Computed values

We ran r2SCAN on rhombohedral LiAm₃TaO₆ (space group R3̄c, no. 167) and found that its formation energy is -2.9 eV per atom.
When trigonal Cs₃AcV₂S₈ (space group P3̄m1, no. 164) is calculated with HSE06, the theoretical least direct gap is 2.33 eV, the theoretical band gap with spin-orbit coupling is 2.25 eV and the theoretical least direct gap with spin-orbit coupling is 2.31 eV.
When trigonal NaYCu₂Sb₂ (space group P3̄m1, no. 164) is calculated with r2SCAN, the mean Bader charge (Na) is 0.85 e, the mean Bader charge (Y) is 1.74 e, the mean Bader charge (Cu) is -0.28 e and the mean Bader charge (Sb) is -1.01 e.
When Rb5YO4 (space group Pmmn) is calculated with HSE06, the theoretical band gap is 3.2 eV.
As measured, Cs2NaYBr6 (Fm-3m) has a density of 3.9 g/cm³ (Ce-doped). We ran r2SCAN+rVV10 on elpasolite Cs₂NaYBr₆ (space group Fm3̄m, no. 225) and found that its shear modulus is 11.8 GPa, its Young's modulus is 29.9 GPa, its Poisson ratio is 0.26, its density is 4.04 g/cm³, its hydrostatic bulk modulus is 20.8 GPa and its universal anisotropy index is 0.42.
We ran r2SCAN+U on orthorhombic Rb₂FeO₄ (rubidium ferrate(VI)) (space group Pnma, no. 62) and found that its Curie Weiss temperature is -1.2 K.
When monoclinic V₂WMoC₃ (space group Cm, no. 8) is calculated with r2SCAN, the bulk modulus is 269 GPa.
When tetragonal SrEuSi₂N₄ (space group I4̄, no. 82) is calculated with r2SCAN, the field gradient Vzz (Sr) is 7.39 ×10²¹ V/m², the field gradient's asymmetry (Sr) is 0.00, the quadrupole coupling size (Sr) is 54.5 MHz, the highest NQR line (Sr) is 9.08 MHz, the field gradient Vzz (Eu) is 15.8 ×10²¹ V/m² and the field gradient's asymmetry (Eu) is 0.00.